Computed values

Compound; Space group; Theory; Volume per atom [Å³ per atom]
BeMg3S4; I-42m, #121; PET-OMat-S (machine-learned potential); 20.7